Simulation summary

Ag2SiSe3 (P2_1/c), electrons as charge carriers
functional: HSE06 with spin–orbit coupling
Seebeck coefficient at 900 K (doping 1e+18 per cm³): -424 μV/K
Seebeck coefficient at 900 K (doping 1e+19 per cm³): -234 μV/K
Seebeck coefficient at 900 K (doping 1e+20 per cm³): -95 μV/K

ordered Ba0.8Sr0.2Te (R-3m), electrons as charge carriers
functional: r2SCAN with spin–orbit coupling
Seebeck coefficient at 900 K (doping 1e+18 per cm³): -622 μV/K
Seebeck coefficient at 900 K (doping 1e+19 per cm³): -424 μV/K
Seebeck coefficient at 900 K (doping 1e+20 per cm³): -231 μV/K
Seebeck coefficient at 900 K (doping 1e+21 per cm³): -89 μV/K

hexagonal WSi2, electrons as charge carriers
functional: r2SCAN with spin–orbit coupling
remark: The undoped crystal's own electrons and holes change the coefficient by 10 μV/K or more up to 10¹⁹ per cm³ at 300 K, up to 10²⁰ at 600 K and up to 10²⁰ at 900 K, and the second set's often at heavier doping and lower temperature too. Those values, of which some even have their sign reversed, hang on the gap, and on giving electrons and holes the same relaxation time. HSE06 gives these bands a gap of 0.41 eV
Seebeck coefficient at 900 K (doping 1e+18 per cm³): 5 μV/K
Seebeck coefficient at 900 K (doping 1e+19 per cm³): -8 μV/K
Seebeck coefficient at 900 K (doping 1e+20 per cm³): -118 μV/K
Seebeck coefficient at 900 K (doping 1e+21 per cm³): -150 μV/K

Sr2SnSbP (P2_1/m), electrons as charge carriers
functional: HSE06 with spin–orbit coupling
Seebeck coefficient at 900 K (doping 1e+18 per cm³): -453 μV/K
Seebeck coefficient at 900 K (doping 1e+19 per cm³): -311 μV/K
Seebeck coefficient at 900 K (doping 1e+20 per cm³): -163 μV/K
Seebeck coefficient at 900 K (doping 1e+21 per cm³): -97 μV/K

BeZnGe2As4 (I-42m), holes
functional: r2SCAN with spin–orbit coupling
remark: The undoped crystal's own electrons and holes change the coefficient by 10 μV/K or more up to 10¹⁹ per cm³ at 300 K, up to 10²⁰ at 600 K and up to 10²⁰ at 900 K, and the second set's often at heavier doping and lower temperature too. Those values, of which some even have their sign reversed, hang on the gap, and on giving electrons and holes the same relaxation time. r2SCAN can close a real gap. HSE06 gives these bands a gap of 0.37 eV
Seebeck coefficient at 900 K (doping 1e+18 per cm³): -46 μV/K
Seebeck coefficient at 900 K (doping 1e+19 per cm³): -11 μV/K
Seebeck coefficient at 900 K (doping 1e+20 per cm³): 176 μV/K
Seebeck coefficient at 900 K (doping 1e+21 per cm³): 103 μV/K

BaTi4(PO4)6 (R-3), p-type carriers
functional: r2SCAN with spin–orbit coupling
remark: The holes are so heavy that they may hop rather than move in bands, which the calculation assumes
Seebeck coefficient at 900 K (doping 1e+18 per cm³): 861 μV/K
Seebeck coefficient at 900 K (doping 1e+19 per cm³): 663 μV/K
Seebeck coefficient at 900 K (doping 1e+20 per cm³): 465 μV/K
Seebeck coefficient at 900 K (doping 1e+21 per cm³): 266 μV/K

ordered MoSe1.5S0.5 (P3m1), electrons as charge carriers
functional: r2SCAN with spin–orbit coupling
remark: The undoped crystal's own electrons and holes change the coefficient by 10 μV/K or more up to 10¹⁹ per cm³ at 900 K, and the second set's often at heavier doping and lower temperature too. Those values hang on the gap, and on giving electrons and holes the same relaxation time. r2SCAN usually makes a gap too narrow. HSE06 gives these bands a gap of 1.19 eV
Seebeck coefficient at 900 K (doping 1e+18 per cm³): -348 μV/K
Seebeck coefficient at 900 K (doping 1e+19 per cm³): -517 μV/K
Seebeck coefficient at 900 K (doping 1e+20 per cm³): -334 μV/K
Seebeck coefficient at 900 K (doping 1e+21 per cm³): -153 μV/K

Y4Al4O11 (Pm), holes
functional: r2SCAN with spin–orbit coupling
Seebeck coefficient at 900 K (doping 1e+18 per cm³): 669 μV/K
Seebeck coefficient at 900 K (doping 1e+19 per cm³): 471 μV/K
Seebeck coefficient at 900 K (doping 1e+20 per cm³): 275 μV/K
Seebeck coefficient at 900 K (doping 1e+21 per cm³): 97 μV/K

Cu2CdSnSe2S2 (Fmm2), p-type carriers
functional: r2SCAN with spin–orbit coupling
remark: The undoped crystal's own electrons and holes change the coefficient by 10 μV/K or more up to 10¹⁸ per cm³ at 300 K, up to 10¹⁹ at 600 K and up to 10²⁰ at 900 K, and the second set's often at heavier doping and lower temperature too. Those values, of which some even have their sign reversed, hang on the gap, and on giving electrons and holes the same relaxation time. r2SCAN usually makes a gap too narrow. HSE06 gives these bands a gap of 0.82 eV
Seebeck coefficient at 900 K (doping 1e+18 per cm³): -76 μV/K
Seebeck coefficient at 900 K (doping 1e+19 per cm³): -17 μV/K
Seebeck coefficient at 900 K (doping 1e+20 per cm³): 286 μV/K
Seebeck coefficient at 900 K (doping 1e+21 per cm³): 171 μV/K

GaH2P3O10·2H2O (P2/c), p-type carriers
functional: HSE06 with spin–orbit coupling
remark: The holes are so heavy that they may hop rather than move in bands, which the calculation assumes
Seebeck coefficient at 900 K (doping 1e+18 per cm³): 788 μV/K
Seebeck coefficient at 900 K (doping 1e+19 per cm³): 590 μV/K
Seebeck coefficient at 900 K (doping 1e+20 per cm³): 392 μV/K
Seebeck coefficient at 900 K (doping 1e+21 per cm³): 194 μV/K

PrCuPb (P6_3/mmc), p-type carriers
functional: r2SCAN with spin–orbit coupling
remark: The undoped crystal's own electrons and holes change the coefficient by 10 μV/K or more up to 10²¹ per cm³ at 300 K, up to 10²¹ at 600 K and up to 10²¹ at 900 K, and the second set's often at heavier doping and lower temperature too. Those values, of which some even have their sign reversed, hang on the overlap, and on giving electrons and holes the same relaxation time. r2SCAN can close a real gap. In the DFT code and without spin-orbit coupling, HSE06 gives these bands no gap
Seebeck coefficient at 900 K (doping 1e+18 per cm³): -22 μV/K
Seebeck coefficient at 900 K (doping 1e+19 per cm³): -22 μV/K
Seebeck coefficient at 900 K (doping 1e+20 per cm³): -22 μV/K
Seebeck coefficient at 900 K (doping 1e+21 per cm³): -14 μV/K

La2Si2O7 (C2/m), electrons as charge carriers
functional: r2SCAN with spin–orbit coupling
Seebeck coefficient at 900 K (doping 1e+18 per cm³): -629 μV/K
Seebeck coefficient at 900 K (doping 1e+19 per cm³): -432 μV/K
Seebeck coefficient at 900 K (doping 1e+20 per cm³): -244 μV/K
Seebeck coefficient at 900 K (doping 1e+21 per cm³): -106 μV/K